| crystal | case | method | remark | result |
|---|---|---|---|---|
| clean GaAs(110) | reaction Ga(C2H5)3(g) → Ga(C2H5)2* + C2H5* (dissociative adsorption; Ga(C2H5)2 goes to the As atom and C2H5 to the Ga atom) at two bonded surface atoms (bare Ga and bare As), 1.35 nm² cell | rev-vdW-DF2//r²SCAN+rVV10 | not checked against measurements | E$_{ads}$ before reaction (negative = bound) -1.07 eV; product energy referenced to the separated reactants -1.35 eV |
| GaN(10-10) surface with every topmost Ga capped by one NH$_2$ and every topmost N by one H | C atom (in C6H18HfN3; bonded to 3 H and N; one of 6 alike) of the adsorbed product of the step N-H* + Hf(NMe2)4 → N-Hf(NMe2)3* + HNMe2, coverage 1.01 per nm² | PBEsol ΔSCF on r²SCAN+rVV10 geometries | not checked against measurements; the product may have lower forms | core-level C 1s binding-energy shift relative to C bonded to 3 H and N in gaseous Hf(NMe2)4, a mean over 8 such atoms -1.55 eV |
| Sn(NMe2)4 adsorbed on Si(100)-(2×1), with one F on each dimer atom | coverage 0.85 per nm², intact | RPBE-D3//r²SCAN+rVV10 | not checked against measurements; at best metastable, as a reacted form is lower in r2SCAN+rVV10 | adsorbate binding energy E$_b$ (more negative = stronger binding) -0.72 eV |
| the transition state of the gas-phase protolysis GeH2(OH)2 + H2O → GeH(OH)3 + H2 | singlet path | ωB97X-D3(BJ) | - | absolute frequency of the imaginary mode 1361 cm^-1; Ge···H separation in the additional bonding contact between the reactants 1.99 Å; Ge-H Mayer bond order (extra bond between the reactants) 0.14; q$_{Hirshfeld}$ (first reactant fragment) -0.05 e |